Simulation summary

Compound & Symmetry & Case & Method & Remark & Defect formation energy [eV] \\
\hline
Zr$_2$TaC$_2$N & No. 139 & neutral H$_\text{i}$, relative to the pure elements, supercell of 30 atoms & MS2 & doubtful: it includes the strain energy of another functional's geometry & 1.3 \\
InGa$_2$As$_3$ & No. 6 & neutral Ga$_\text{As}$ (site 3 of 6), relative to the pure elements, supercell of 24 atoms & r²SCAN & doubtful & 1.8 \\
CoNiSi4 & P4/mmm & neutral Si vacancy, 24-atom cell, from the pure elements & GGA-PBEsol & - & 2.4 \\
AlP & Pa-3 & neutral Al vacancy, 32-atom cell, Al-rich & r²SCAN & - & 4.2 \\
SnSi$_5$Ge$_6$ & No. 25 & neutral Sn$_\text{i}$, relative to the pure elements, supercell of 24 atoms & MACE-MPA-0 (machine-learned potential) & - & 2.8 \\
Pb$_2$ZrTiO$_6$ & No. 6 & neutral V$_\text{O}$ (next to 2 Ti), relative to the pure elements, supercell of 30 atoms & LDA & doubtful: it includes the strain energy of another functional's geometry & 4.8 \\
MgAlB$_4$ & No. 71 & neutral V$_\text{Mg}$, relative to the pure elements, supercell of 24 atoms & GGA-PBEsol & - & 2.2 \\
GaAlS$_3$ & No. 161 & neutral V$_\text{S}$, relative to the pure elements, supercell of 40 atoms & MACE-MPA-0+D3(BJ) (machine-learned potential) & - & 2.6 \\
InGa3Al2P6 & P3m1 & neutral P vacancy (site 4 of 6), 36-atom cell, from the pure elements & GGA-PBE & - & 3.5 \\
In4N2PAs & I-42m & neutral As-on-P antisite, 32-atom cell, from the pure elements & GGA-PBEsol & - & 0.2 \\
GaAl$_2$N$_3$ & No. 36 & neutral Al$_\text{Ga}$, relative to the pure elements, supercell of 48 atoms & WC & doubtful: it includes the strain energy of another functional's geometry & -1.9 \\
Al$_3$N$_2$P & No. 44 & neutral Li$_\text{i}$, relative to the pure elements, supercell of 30 atoms & PET-OMat-S (machine-learned potential) & - & 0.8 \\
PtTe2 & P-3m1 & neutral O interstitial, 27-atom cell, Te-rich & MACE-MPA-0 (machine-learned potential) & doubtful: it includes the strain energy of another functional's geometry & 0.0 \\
SnGe$_3$Si$_2$N$_8$ & No. 6 & neutral V$_\text{N}$ (site 4 of 8), relative to the pure elements, supercell of 28 atoms & MACE-MPA-0+D3(BJ) (machine-learned potential) & - & 3.4 \\
CdSb$_2$TiS$_6$ & No. 146 & neutral V$_\text{Sb}$ (site 1 of 2), relative to the pure elements, supercell of 30 atoms & GGA-PBEsol & - & 2.5 \\
GaAl3B2N6 & Cm & neutral Ga-on-B antisite (site 1 of 2), 36-atom cell, from the pure elements & GGA-PBE & doubtful: it includes the strain energy of another functional's geometry & 1.5 \\
D019 Ti$_3$Sn & No. 194 & neutral Sn$_\text{Ti}$, Sn-rich environment, 24 atoms per supercell & GGA-PBEsol & - & 0.0 \\
B2AsSb & R3m & neutral Sb vacancy, 28-atom cell, from the pure elements & LDA & doubtful: it includes the strain energy of another functional's geometry & 5.3 \\
Ti$_4$H$_5$ & No. 111 & neutral V$_\text{Ti}$, H-rich environment, 36 atoms per supercell & revTPSS & doubtful: it includes the strain energy of another functional's geometry & 1.9 \\
Cu$_2$O & No. 166 & neutral V$_\text{O}$, O-rich environment, 24 atoms per supercell & MACE-MPA-0 (machine-learned potential) & - & 2.6 \\
Zn$_5$S$_4$Se & No. 8 & neutral V$_\text{Zn}$ (site 5 of 5), relative to the pure elements, supercell of 30 atoms & MACE-MPA-0 (machine-learned potential) & - & 3.6 \\
LiMgH$_3$ & No. 161 & neutral V$_\text{Mg}$, relative to the pure elements, supercell of 70 atoms & r²SCAN & doubtful: it includes the strain energy of another functional's geometry & 6.8 \\
Hf$_2$CN & No. 123 & neutral N$_\text{C}$, relative to the pure elements, supercell of 32 atoms & r²SCAN & - & -1.5 \\
CsCl-type RuAl & - & neutral Al$_\text{Ru}$, Al-rich environment, 32 atoms per supercell & GGA-PBEsol & doubtful: it includes the strain energy of another functional's geometry & -1.0 \\
α-Si$_3$N$_4$ & - & neutral V$_\text{N}$ (site 4 of 4), N-rich environment, 28 atoms per supercell & PET-OMat-S (machine-learned potential) & - & 4.9 \\
Li2TaNbO6 & Amm2 & neutral O vacancy (next to 2 Li and 1 Ta), 30-atom cell, from the pure elements & SevenNet-l3i5 (machine-learned potential) & - & 5.4 \\
Al$_4$HfZrC$_5$ & No. 160 & neutral V$_\text{C}$ (site 4 of 5), relative to the pure elements, supercell of 33 atoms & GGA-PBE & - & 0.5 \\
hexagonal WC & - & neutral V$_\text{W}$, C-rich environment, 36 atoms per supercell & GGA-PBEsol & - & 6.3 \\
WMoTe$_4$ & No. 187 & neutral H$_\text{i}$, relative to the pure elements, supercell of 24 atoms & PBE+D3(BJ) & - & 0.5 \\
Ba$_2$CuO$_2$Se & No. 123 & neutral V$_\text{Cu}$, relative to the pure elements, supercell of 24 atoms & GGA-PBE & - & 0.6 \\
Mg$_3$ZnO$_4$ & No. 12 & neutral V$_\text{Mg}$ (site 1 of 2), relative to the pure elements, supercell of 32 atoms & PET-OMat-S+D3(BJ) (machine-learned potential) & - & 7.8 \\
Si$_3$C$_2$Ge & No. 25 & neutral V$_\text{C}$ (site 1 of 3), relative to the pure elements, supercell of 24 atoms & PET-OMAD-S (machine-learned potential) & - & 2.2 \\